Simulation summary

Cd5STe3Se (space group P1)
functional: HSE06
cell volume per atom: 31.8 Å3/atom

BeZn3Te4 (space group P-4m2)
functional: PBEsol
remark: without LO-TO splitting
ω_max(Γ): 459 cm⁻¹